[r2SCAN+rVV10] a single Cu adatom on bare TiC(100): shortest interatomic distance to C at the top of the lowest hopping barrier = 2.01 Å, h_TS of the easiest hop (zero at the clean surface's outermost atom) = 1.65 Å, Bader partial charge at the lowest-barrier hop's transition state = 0.27 e, adatom spin moment magnitude (Hirshfeld) at the lowest-barrier hopping saddle point = 0.00 μ_B
[r2SCAN+rVV10] a single N adatom on graphene: d(ad–C), shortest, most stable site = 1.46 Å, vertical adatom height in the most favourable adsorption site, referenced to the clean surface's outermost atom = 1.68 Å, Bader charge at the most stable site = -0.56 e, adatom spin moment magnitude (Hirshfeld) at the preferred adsorption site = 0.76 μ_B